First-principles data

GaCl3 adsorbed on a bare NiAl(110) slab (coverage 1.08 per nm², intact) was studied in rev-vdW-DF2 (remark: at best metastable, as a reacted form is lower in r2SCAN+rVV10), where its shortest Ga_ads–Ni_surf bond distance equals 2.30 Å.